| Crystal | Case | Theory | Remark | Open-circuit longitudinal sound velocity along the c axis [km/s] |
|---|---|---|---|---|
| gallium-doped wurtzite Al₀.₇₅Sc₀.₂₅N (8.33% of cation sites) | (0001) film at +3% biaxial strain, one quasi-random Al32Sc12Ga4N48 cell | PBEsol | not checked against measurements | 8.23 |